* am-Al₂O₃ with 7.2 F per nm² of surface, reaction Al(acac)* + F* + Sn(acac)2(g) → Al(acac)2* + SnF(acac)(g) at a top Al atom (originally bonded to 2 O and 2 F), surface area of 1.11 nm² per cell: rev-vdW-DF2//r2SCAN+rVV10 (remark: not checked against measurements; crowded by its periodic images; one patch of a glass that a learned potential made; the surface is metastable, as it has a lower form) reaction energy of the ligand uptake step -0.09 eV
* (100) surface of HfF₄, reaction HfCl3* + F* + SiCl4(g) → HfCl4* + SiFCl3(g) at a top Hf atom (originally bonded to 6 F), surface area of 1.52 nm² per cell: r2SCAN+rVV10 (remark: not checked against measurements; a state may be metastable) reaction energy of the ligand uptake step 0.29 eV
* surface-fluorinated monoclinic HfO₂(-111) (F coverage: 18.3 atoms/nm²), reaction Hf(CH3COO)* + F* + CH3COOH(g) → Hf(CH3COO)2* + HF(g) at a top Hf atom (originally bonded to already come out onto the surface, 6.3 Å from its site, and has 6 F), with surface reconstruction, 1.31 nm² surface cell: rev-vdW-DF2//r2SCAN+rVV10 (remark: not checked against measurements; a state may be metastable; crowded by its periodic images; the surface has many rebuilt forms, and lower ones may exist; the surface is metastable, as it has a lower form) reaction energy of the ligand uptake step -0.45 eV
* α-AlF₃ (11-20) surface, reaction Al(hfac)* + F* + Hhfac(g) → Al(hfac)2* + HF(g) at a top Al atom (originally bonded to 5 F), surface area of 1.39 nm² per cell: r2SCAN+rVV10 (remark: not checked against measurements; a state may be metastable) reaction energy of the ligand uptake step -0.58 eV